First-principles data

With RS-DDH, we obtain for C16H10ZnN4O2 (P-1, #2) a computed bandgap of 4.59 eV. With HSE06+D3, we obtain for In4Se5S3 (Cm, #8) (Cm site ordering, fraction of unlike pairs = 52%) a computed bandgap of 1.03 eV. Calculations on W4SeTe7 (Pm, #6) with HSE06@PBE yield a computed bandgap of 1.19 eV. With HSE06, we obtain for ZnPt6Sb (P4/mmm, #123) a computed bandgap of 0.00 eV. With DD-r2SCANH, we obtain for Ba4AsBr5 (Immm, #71) a computed bandgap of 2.98 eV. Calculations on Au2LaSi2 (P4/nmm, #129) with PBEsol+U yield a computed bandgap of 0.00 eV. Calculations on Ge2Sb2Se5 (Cm) with LDA (remark: doubtful: the gap is so narrow that the bands may be crossed or inverted) yield a computed bandgap of 0.03 eV. Calculations on Ni2Cu3 (Immm) (-1% biaxial strain in the (100) plane) with HSE06 yield a computed bandgap of 0.00 eV. Calculations on Co2FeB (Pnma, #62) (+2.4% equibiaxial strain in (010)) with r²SCAN yield a computed bandgap of 0.00 eV. With rMS-RPBEl, we obtain for Pt4UB (P6/mmm, #191) (+0.5% equibiaxial strain in (11-20)) a computed bandgap of 0.00 eV. Calculations on SnPb4S4Te (R3m, #160) with HSE06 yield a computed bandgap of 0.57 eV. With HSE06, we obtain for Hf2S (P63/mmc) (-2.4% uniaxial strain along [1-100]) a computed bandgap of 0.00 eV. Calculations on W2TiO6 (P-6m2) with GGA-PBEsol yield a computed bandgap of 0.00 eV. With GGA-PBEsol, we obtain for Al3Zr2 (Fdd2, #43) (-3% equibiaxial strain in (001)) a computed bandgap of 0.00 eV. Calculations on AlCuFe2C (P4/mmm, #123) with HSE06 yield a computed bandgap of 0.00 eV. Calculations on PtPdSi2 (P4mm, #99) (uniaxial [100] strain of +1%, laterally clamped) with HSE03 yield a computed bandgap of 0.00 eV. Calculations on CsAg2P (I41/amd) (on the lattice of CsAu2P) with HSE06 yield a computed bandgap of 1.78 eV. With HSE06+D3(BJ), we obtain for C5H3ClN2O2 (P1) (at 2 GPa) a computed bandgap of 3.47 eV. Calculations on NiAs-type NbS (+1.5% uniaxial deformation along [1-100]) with HLE17 yield a computed bandgap of 0.00 eV. Calculations on InY3S6 (Cmc21, #36) (uniaxial [100] strain of -2.25%, laterally clamped) with HSE06 yield a computed bandgap of 2.90 eV. Calculations on Y2MgSiO6 (R-3, #148) with HSE06 yield a computed bandgap of 6.92 eV. Calculations on Sn4CdTe5 (I4) (on the lattice of Sn4GeTe5) with HSE06 yield a computed bandgap of 0.00 eV. Calculations on AgK2Cs3Sb2 (R-3m, #166) (-2.4% equibiaxial strain in (10-10)) with MVS yield a computed bandgap of 2.02 eV. With HISS+SOC, we obtain for PtNiNb6 (Pm-3, #200) a computed bandgap of 0.00 eV. With rVV10, we obtain for C12H8Br2CuN4 (P-1, #2) a computed bandgap of 0.71 eV. With SOGGA, we obtain for C6Cl4S4 (P21/c) (+2.4% uniaxial strain along [001], other dimensions held) a computed bandgap of 0.97 eV. With WC, we obtain for WMoBa2O8 (I-4, #82) a computed bandgap of 4.24 eV. Calculations on Ag3Mn3VS8 (R-3m) (+0.75% biaxial strain in the (0001) plane) with HSE06 yield a computed bandgap of 0.00 eV. As measured, unstrained GeO2 (amorphous) has an optical gap of 5.6 eV (absorption edge, fused glass). Calculations on cristobalite-type GeO2 (P41212, #92) (+2.4% biaxial strain parallel to (100), zero out-of-plane strain) with HSE06 yield a computed bandgap of 5.52 eV. With HSE06, we obtain for pyrochlore Ta2Ca2O7 (+2% biaxial strain parallel to (001), zero out-of-plane strain) a computed bandgap of 3.70 eV. Calculations on Ir6CrTi (P-6m2, #187) with HSE06 yield a computed bandgap of 0.00 eV. Calculations on NiGd2BaO5 (Immm, #71) with GGA-PBEsol yield a computed bandgap of 0.00 eV.